formula; symmetry; case; functional; remark; result
a bilayer of PtSSe (Se-Pt-S from the bottom) on SnS2 in AbC AbC stacking; -; sites lettered from the bottom, anions in capitals, strained to a common lattice; DFT (LDA); not checked against measurements; "VBM relative to the vacuum level above -6.461 eV; vacuum-aligned CBM (top-side vacuum reference) -6.078 eV"
Li_Zr in a-Ru₅₀Zr₅₀; -; unweighted average over sites; PBEsol on r²SCAN geometries; "the same calculation in r2SCAN missed its lab check; a learned potential made the glass; some hops end in hardly any well; only 1 site gave a value; sites were chosen for an easy hop of the host's atom"; vacancy-hop activation energy relative to Zr self-diffusion (migration barrier difference minus binding energy) -0.08 eV
CHCCHCHCCH/Rh(100); -; -; rev-vdW-DF2; -; "adsorption zero-point energy difference, adsorbed minus free state 0.04 eV; net charge of the adsorbed species by Bader analysis -0.74 e; work function shift on adsorption at 1 adsorbate per 1.16 nm² -0.58 eV; highest harmonic vibrational frequency of the adsorbate 3009 cm⁻¹"
beta-Si₃N₄; P6₃/m, No. 176; magnesium substitutional on silicon complexed with a boron substitutional on silicon (MgSi–BSi), charge -2, spin 1/2, about Cs symmetry, nucleus: Si with 4 N at 1.73 to 1.77 Å, 3.19 Å from the atom with the most spin, mean of 2 alike; DD-PBE0 on HSE06 geometries; the isotropic part lacks core polarization; "²⁹Si isotropic hyperfine coupling constant 2.97 MHz; silicon-29 dipolar hyperfine coupling constant (A∥ − A_iso)/2 -0.64 MHz"
the aqueous cleavage of the Si-N bond of Si(CH3)(OH)2-NHSiH3 (a cluster model of SiCN) by HF2⁻ with NH4⁺; -; 3 further explicit waters, etchant at 1 mol/L, its parts already together, associative path; PBE0-D3(BJ)/SMD//B3LYP-D4; "this method missed its lab check; in ωB97M-V/SMD it lies below a neighboring minimum, so is no barrier from that side"; G_rel of the 3rd TS (Si-N bond-breaking step, T = 25 °C, zero at isolated reactants) 17.1 kJ mol⁻¹
reaction Ru(Me-amd)2(CO)2* + H* → Ru(Me-amd)(CO)2* + HMe-amd* on Ru(0001) precovered with 5.0 H per nm²; -; 1.59 nm² cell, HMe-amd: N,N'-dimethylacetamidine, Me-amd: N,N'-dimethylacetamidinate; harmonic transition-state theory on r²SCAN+rVV10//rev-vdW-DF2; "the same calculation in rev-vdW-DF2 missed its lab check on clean surfaces' barriers; the barrier may be far too high, as the path may not begin at the reactant's lowest pose; the saddle has no imaginary mode on a rigid slab; the search may have missed a lower arrangement of the layer; the barrier may be too low, as DFT didn't follow the whole path; DFT didn't follow the whole path; may be too fast, as any rise to the separated fragments isn't counted"; "200 °C forward rate constant per site at unit coverages, log10(k/s⁻¹) -5.1; 300 °C forward rate constant per site at unit coverages, log10(k/s⁻¹) -1.6; 400 °C forward rate constant per site at unit coverages, log10(k/s⁻¹) 0.8"
4H-SiC; P63mc; P on Si's site next to a vacancy of C, on the quasi-cubic site of C and the quasi-cubic site of Si, net spin 0 μB at charge +1 and 1 μB at charge 0, in a metastable form at charge +1; HSE06 + one-dimensional multiphonon theory; "the carrier changes its orbital on the way; from an extrapolated curve; other routes probably dominate; such values missed their lab check badly, and real capture can be far faster"; "direct multiphonon electron capture cross-section at 300 K, charge state +1 4.7e-17 cm²; direct multiphonon electron capture cross-section at 150 K, charge state +1 5.4e-17 cm²; direct multiphonon electron capture cross-section at 450 K, charge state +1 5.2e-17 cm²; direct multiphonon rate coefficient for electron capture at T = 300 K into the defect with initial charge q = +1 9.2e-10 cm³/s; local Arrhenius activation energy of the electron-capture cross-section σ_n at about 300 K, trap charge +1 before capture 0.00 eV"
non-defective Si-O bond near the SiO₂-on-GaN interface (polar faces); -; 1.3 Å into the amorphous SiO2 from interface 1, the Ga face, (0001), of GaN against SiO2, total charge 0, reaction: Si-O + NH3 → Si-NH2 + H-O; DFT (r2SCAN); "one path at one site in one model; only H's modes are counted, with one too many at the saddle; not checked against measurements"; "zero-point energy correction to the forward activation energy, with hydrogen -0.048 eV; zero-point energy of the transition state minus that of the reactant state, with deuterium -0.034 eV; ΔZPE of the reverse barrier with hydrogen 0.002 eV; ZPVE correction to the reverse reaction barrier with D 0.001 eV; reaction ZPE change, products minus reactants, with ¹H -0.050 eV; ΔE_ZPE (reaction, D) -0.035 eV"
reaction SiH3CH3* → CH3* + SiH3* on Ru/Si-terminated CsCl-type RuSi(110) precovered with 13.4 O per nm²; -; surface cell area 0.97 nm²; r²SCAN+rVV10//rev-vdW-DF2; "the same calculation in rev-vdW-DF2 missed its lab check on clean surfaces' barriers; the layer has a lower arrangement that the search missed; the surface itself rearranges; counts from the reactant's rearranged layer; the top may be too high, as its layer is in a higher form than the reactant's; may include a further rebuilding of the surface; it binds differently on the clean surface"; TS energy shift, covered minus clean surface, gas-referenced 3.98 eV
diamond cubic Si; Fd-3m, No. 227; interstitial fluorine atom complexed with a substitutional zinc impurity (Fᵢ–Zn_Si), μ_tot(q = 0) = 1 μB, μ_tot(q = -1) = 0 μB; DFT (r2SCAN); such energies were too low in their lab check; "vertical transition energy for radiative electron capture, initial charge state 0 0.39 eV; vertical hole photoionization energy of the defect in charge state 0 0.38 eV"
unsupported (001) nanosheet comprising 6 cationic layers of m-ZrO₂ (P21/c); -; p(2×1), clean surfaces, 1 substitutional Ta at Zr sites with 1 N at O sites per 54 Å² cell, dopants in the surface cation layer; r²SCAN+rVV10; not checked against measurements; "average ECN of Ta 4.6; average Ta bond length 1.950 Å; mean Ta Bader charge 2.80 e; average number of cation neighbors of N 4; average N bond length 2.180 Å; mean N Bader charge -1.67 e"
gas-phase reaction WCl5 + Si(NH2)(OSiH3)3 → W(NHSi(OSiH3)3)Cl4 + HCl; -; "second reactant: a molecular model of an amino group on oxide; surface modeled: silicon oxynitride"; transition-state theory with Eckart tunneling on ωB97M-V//ωB97X-D3(BJ); "not checked against measurements; strong spin-orbit coupling is left out"; "log₁₀ of the rate coefficient in cm³ molecule⁻¹ s⁻¹ at 100 °C in the high-pressure limit -17.4; log₁₀ of the rate coefficient in cm³ molecule⁻¹ s⁻¹ at 200 °C in the high-pressure limit -17.3; log₁₀ of the rate coefficient in cm³ molecule⁻¹ s⁻¹ at 300 °C in the high-pressure limit -17.2; log₁₀ of the rate coefficient in cm³ molecule⁻¹ s⁻¹ at 400 °C in the high-pressure limit -17.1"
Pca2_1 ZrO₂ (010) slab in vacuum (6 cation layers); -; polar axis c, 2×1 cell, bare, 1 Al for Zr and 1 interstitial H per 54 Å² cell, dopants in the outermost cation layer; r²SCAN on r²SCAN+rVV10 geometries; not checked against measurements; "dissolution energy of aluminium from α-alumina and H₂O, with monoclinic ZrO₂ as by-product -0.902 eV per Al; vacuum-level offset of the doped film minus that of the undoped film (dopant-side face relative to the opposite face) -0.90 eV"
Si diffusion along the Σ13 (510)[001] symmetric tilt grain boundary in fcc Al; -; -; RPBE; the same calculation in r2SCAN missed its lab check; sum of migration energy along [1-50] and any defect formation energy 1.25 eV
low-density amorphous InGaZnO₄ (5.53 g/cm³); -; O atom (of those within 4 Å) whose 1s level changes most at an O vacancy (charge +2); r²SCAN with a full core hole; "such values missed their lab check; a learned potential made the glass; some sites include a lasting rearrangement of the glass"; "variability (1 SD) of the shift in the intensity-weighted mean energy of the O K-edge absorption across 33 sites 0.22 eV; O K-edge XAS center-of-mass shift vs. the same atom with no defect (avg. of the 3 sites with 1 O–Ga and 3 O–Zn bonds) -0.34 eV; O K-edge XAS center-of-mass shift vs. the same atom with no defect (avg. of the 5 sites with 2 O–In and 1 O–Ga bonds) 0.02 eV; averaged shift in the mean absorption energy of the O K edge relative to the same atom without the defect, 3 sites bonded to 2 In, 1 Ga and 1 Zn -0.18 eV; averaged shift in the mean absorption energy of the O K edge relative to the same atom without the defect, 4 sites bonded to 1 In, 1 Ga and 1 Zn -0.20 eV; averaged shift in the mean absorption energy of the O K edge relative to the same atom without the defect, 4 sites bonded to 1 In, 1 Ga and 2 Zn -0.16 eV"
W interstitial in a-Cu₅₀Zr₅₀; -; starting positions at the largest voids, after relaxation, mean over sites; DFT (r2SCAN); "not checked against measurements; a learned potential made the glass"; incorporation energy with respect to bulk W 1.25 eV